Ag-for-Ir substitution at the Σ5 (310)[001] symmetric tilt grain boundary in IrAl of CsCl type (substituting on the most compressed Ir site, one solute atom per 0.85 nm²) was studied in r²SCAN (remark: not checked against measurements), where its segregation energy from a substitutional site in bulk IrAl (negative if bound) equals 0.00 eV.